HBr adsorbed on bare InAs(110), coverage 0.64 per nm², reacted: split into Br (on In) and H (on As), 1 Br-H bond opened by HSE06-D3//r²SCAN+rVV10 (remark: the same calculation in r2SCAN+rVV10 missed its lab check; other products may be lower) → reactive adsorption energy from the gas (negative if exothermic) -1.33 eV
Cl2 adsorbed on the clean In0.5Ga0.5As(110) surface, coverage 0.69 per nm², reacted: split into Cl (on In) and Cl (on As), 1 Cl-Cl bond opened by r²SCAN+rVV10 (remark: this method missed its lab check; the alloy is an ordered stand-in; other products may be lower) → reactive adsorption energy from the gas (negative if exothermic) -3.37 eV